| crystal | system | functional | remark | isotropic part of the ¹¹⁵In hyperfine tensor [MHz] | principal hyperfine parameter A_ii of ¹¹⁵In (smallest in magnitude) [MHz] | principal value of A(¹¹⁵In) with the second-largest magnitude [MHz] | A_max(¹¹⁵In) (hyperfine principal value of largest magnitude) [MHz] |
|---|---|---|---|---|---|---|---|
| amorphous InGaZnO4 | In atom (neighbours O at 2.05, 2.10, 2.17, 2.19 and 2.21 Å; nearest metal Ga at 2.97 Å; 2.49 Å from the defect) at an O vacancy (charge +1; the missing O was bonded to 3 In and 1 Zn; nearest metals In at 1.8 Å, Zn at 1.9 Å, In at 2.5 Å, In at 2.6 Å and Ga at 3.5 Å) | HSE06 on r2SCAN geometries | not checked against measurements; a learned potential made the glass; this method's Ga and In couplings were 30 to 70% too small in two measured radicals; the isotropic part lacks core polarization; this form is never the stable one in HSE06 | -18.5 | -15.2 | -20.0 | -20.4 |